Simulation summary

With DFT-r2SCAN, we obtain for volume diffusion of lithium in rhodium (remark: this method missed its lab check) a Q_d, including any defect formation of 3.46 eV.
Calculations on magnesium diffusing along a symmetric Σ3 (111)[11̄0] tilt boundary in FCC copper with DFT-PBEsol (remark: the same calculation in r2SCAN missed its lab check) yield an Arrhenius activation energy for diffusion along [11̄0], including any point-defect formation term of 1.85 eV, an Arrhenius activation energy for diffusion along [112̄], including any point-defect formation term of 1.85 eV, an activation energy in the easiest direction minus the bulk value of -0.03 eV and an activation energy in the easiest direction minus the bulk value, plus the segregation energy of -0.04 eV.
With DFT-r2SCAN, we obtain for Zr diffusing along the (112̄2)[11̄00] STGB of hcp Ru (remark: this method missed its lab check) an Arrhenius activation energy for diffusion along [11̄00], including any point-defect formation term of 4.18 eV, an Arrhenius activation energy for diffusion along [112̄3̄], including any point-defect formation term of 3.66 eV, an activation energy in the easiest direction minus the bulk value of -1.09 eV and an activation energy in the easiest direction minus the bulk value, plus the segregation energy of -1.67 eV.